## rutile (TiO2), cerium substituting for titanium
HSE06 results
remark: this charge state isn't settled
distance from the Ce atom to its nearest neighbour, O (charge +2): 2.06 Å
displacement of the Ce atom from the lattice site (charge +2): 0.57 Å